[DFT-PBEsol] tetragonal Sr-Cu compound Sr₂Cu (100) (I4/mcm), 11.4 Å film: DOS within ~0.2 eV of EF = 0.743 states/eV per atom
[DFT-r2SCAN] monoclinic titanium selenide Ti₂Se (001) (C2/m), 9.1 Å film: DOS within ~0.2 eV of EF = 0.829 states/eV per atom
[DFT-PBEsol] YZrN2 (P4/mmm), (110) surface, 9.4 Å film: DOS within ~0.2 eV of EF = 0.175 states/eV per atom
[DFT-HSE06] tetragonal Zr-Co-Pt compound Zr₄CoPt (110) (P4/mcc), 9.1 Å film: DOS within ~0.2 eV of EF = 0.745 states/eV per atom
[optB88-vdW] tetragonal niobium tungsten silicide Nb₄WSi₃ (101) (I4/mcm), 11.2 Å film: DOS within ~0.2 eV of EF = 0.550 states/eV per atom
[DFT-PBEsol] La2Au (Pnma), (001) surface, 9.4 Å film: DOS within ~0.2 eV of EF = 1.282 states/eV per atom
[DFT-PBEsol] orthorhombic strontium iridium germanide Sr₂IrGe (Amm2): DOS within ~0.2 eV of EF = 0.597 states/eV per atom, mean magnitude of the group velocity on the Fermi surface = 3.794 10⁵ m/s, G_Hill = 20.10 GPa, Hill Young's modulus EH = 52.58 GPa, isotropic Poisson ratio (VRH) = 0.308, polycrystalline longitudinal sound velocity = 3.285 km/s
[DFT-HSE06] trigonal iridium palladium telluride IrPd₂Te₆ (10-10) (P-31m), 6.2 Å film: DOS within ~0.2 eV of EF = 0.555 states/eV per atom
[SOGGA] YScNi2Zn (Imm2), (100) surface, 10.3 Å film: DOS within ~0.2 eV of EF = 0.701 states/eV per atom
[DFT-r2SCAN] tetragonal CuSrAsF (P4/nmm): DOS within ~0.2 eV of EF = 0.363 states/eV per atom
[DFT (LDA)] Ca3Ni2Ga4 (C2/m), (010) surface, 4.3 Å film: DOS within ~0.2 eV of EF = 0.613 states/eV per atom
[DFT-r2SCAN] Ag5Sn, (010) film, about 9 Å thick ({110} on the underlying cubic axes), with In for the outermost Ag (remark: doubtful): DOS within ~0.2 eV of EF = 0.338 states/eV per atom
[DFT-HSE06] tetragonal Ti-Ni compound Ti₂Ni (I4/mmm): DOS within ~0.2 eV of EF = 0.521 states/eV per atom, mean magnitude of the group velocity on the Fermi surface = 5.063 10⁵ m/s
[HISS] hexagonal Ba-La-Au compound BaLaAu₄ (11-20) (P6/mmm), 4.8 Å film (remark: doubtful): DOS within ~0.2 eV of EF = 0.371 states/eV per atom
[DFT-r2SCAN] tetragonal Fe-Pt-Ni compound Fe₂Pt₂Ni₃ (001) (I4/mmm), 12.4 Å film: DOS within ~0.2 eV of EF = 0.938 states/eV per atom, spin polarization near EF = -63.89 %, maximum local spin moment = 3.171 μB
[HSE06+D3(BJ)] monoclinic platinum tantalum selenide PtTa₂Se₆ (C2/m), nanosheet, 1 layer: DOS within ~0.2 eV of EF = 0.141 states/eV per atom